Calculated properties

formula  space group  system  functional  result
Ge5C  Imm2  -  r2SCAN meta-GGA  mean density of states in a window of roughly ±0.2 eV centred on EF 0.048 states/eV per atom
Pt2NiRu  Fm-3m  using the RuNiAl2 cell parameters  LDA (VWN)  mean density of states in a window of roughly ±0.2 eV centred on EF 1.382 states/eV per atom; Fermi velocity averaged over the Fermi surface 2.728 10⁵ m/s; spin polarisation in the vicinity of the Fermi level -11.79 %; maximum local spin moment 0.785 μB
ZnSn  Pm-3m  -  LDA+SOC  mean density of states in a window of roughly ±0.2 eV centred on EF 0.461 states/eV per atom; Fermi velocity averaged over the Fermi surface 13.00 10⁵ m/s
La3In2Ga  P-3m1  +1.5% uniaxial strain along [11-20]  r2SCAN+D3(BJ)  mean density of states in a window of roughly ±0.2 eV centred on EF 0.492 states/eV per atom; strain-induced change in total energy 1.210 meV per atom; uniaxial normal stress (compression negative) 0.906 GPa
AlPd5  C2/m  using the Pd5Sn cell parameters  DFT (PBEsol)  mean density of states in a window of roughly ±0.2 eV centred on EF 0.889 states/eV per atom
PtRhTa  P63/mmc  -  DFT (PBEsol)  mean density of states in a window of roughly ±0.2 eV centred on EF 0.625 states/eV per atom; VRH shear modulus G 70.28 GPa; isotropic Young's modulus in the Voigt–Reuss–Hill (VRH) scheme 194.1 GPa; C11 418.9 GPa; C12 294.3 GPa; C13 133.0 GPa
AuSn  I4/mmm  -  r2SCAN meta-GGA  mean density of states in a window of roughly ±0.2 eV centred on EF 0.427 states/eV per atom; free-carrier plasma energy averaged over all directions 9.237 eV; unscreened plasma energy in the basal plane 9.342 eV; intraband plasma frequency ωp (E ∥ c) 9.023 eV; orientationally averaged ρλ figure of merit 7.891 10⁻¹⁶ Ω m²; in-plane ρλ product 7.697 10⁻¹⁶ Ω m²
TaNiSi  F-43m  at 20 GPa  HSE06 hybrid DFT  mean density of states in a window of roughly ±0.2 eV centred on EF 0.488 states/eV per atom; Fermi velocity averaged over the Fermi surface 5.316 10⁵ m/s